Calculated properties

According to r²SCAN, ScW2B4 (No. 71) has a density of 10.84 g/cm³, an energy above competing phases of -1 meV/atom, a cohesive energy of 7.04 eV/atom and a states at Fermi level of 0.17 per eV per atom.

At the r²SCAN level, a neutral In monovacancy in InSn2S4 (No. 65) (at the In-rich extreme) shows a defect formation energy of 3.17 eV.

According to r2SCAN+rVV10, Sr20Ag33 (No. 8) has a mean surface energy of the equilibrium shape of 0.67 J/m², a share of the equilibrium shape on its main form of face of 28 %, a flatness of the equilibrium shape of 1.78, an elongation of the equilibrium shape of 1.08 and a formation energy of a 5 nm particle of -0.079 eV per atom.

According to r²SCAN, Sr2Cu2ThS5 (C2/m) has a bulk modulus of 52 GPa.

According to HSE06, BaCu2TiS4 (No. 14) has a calculated least direct gap of 2.45 eV and a calculated band gap with spin-orbit coupling of 2.43 eV.

According to r²SCAN, Al2CmN3 (No. 36) has a shear modulus of 79 GPa and a Young's modulus of 205 GPa.

At the r2SCAN+rVV10 level, Ta2WSi4As2 (No. 139) (non-spin-polarized) shows a density of 10.11 g/cm³, a cohesive energy of 5.94 eV/atom and a states at Fermi level of 0.307 per eV per atom.

At the r²SCAN level, Fe2MnGa (No. 11) shows a net moment of 2.08 μB per atom.

According to the study of a defect in HSE06 (in r2SCAN's lattice), a Co atom occupying a Zn lattice site in willemite (Zn2SiO4) has a defect's donor level by HSE06, below the conduction-band bottom of 3.53 eV and a defect's deepest level by HSE06, from the nearer band edge of 1.30 eV.

At the RPBE level, the (001) facet of Pd5S (No. 87) shows an adsorption energy of H by RPBE of -0.14 eV.

At the HSE06 level, Th(CN2)2 (No. 148) shows a calculated band gap of 4.59 eV.

According to r²SCAN, the (001) facet of TaSiAs (No. 129) has a work function of 5.21 eV.